Computed values

Si(001) with an overlayer of SiO<sub>2</sub>, Si atom (bonded to 1 S at 2.12 Å and 3 Si at 2.33 to 2.40 Å; bonded to the added S; 0.8 Å into the Si from the interface) at a Si dangling bond (backed by three Si, a model of the Pb1 centre) with added SH (charge 0; 0.4 Å into the amorphous SiO2 from the interface) in a stack
functional: PBEsol ΔSCF on HSE06 geometries
remark: atoms' shifts narrowly missed their lab check; one small model of the interface; the frozen core made Si's shifts 12% too large in test molecules
defect-induced shift in the Si 2p binding energy of the same atom: 0.25 eV
contribution of initial-state effects to the silicon 2p XPS shift compared with the same atom without the defect: 0.32 eV
core-hole screening contribution to the Si 2p shift with respect to the same atom in the absence of the defect: -0.07 eV

SiO2 on the polar faces of 4H-SiC (model 3), Si atom (bonded to 4 C at 1.80 to 1.92 Å; 1.8 Å from the defect's centre; 1.3 Å into the 4H-SiC from the interface at the C face (000-1) of 4H-SiC) at a C dangling bond (backed by three Si) (charge -1; 0.7 Å into the 4H-SiC from the interface at the C face (000-1) of 4H-SiC) in a stack
functional: PBEsol ΔSCF on HSE06 geometries
remark: atoms' shifts narrowly missed their lab check; one small model of the interface; the frozen core made Si's shifts 12% too large in test molecules
defect-induced shift in the Si 2p binding energy of the same atom: -0.93 eV
contribution of initial-state effects to the silicon 2p XPS shift compared with the same atom without the defect: -0.91 eV
core-hole screening contribution to the Si 2p shift with respect to the same atom in the absence of the defect: -0.02 eV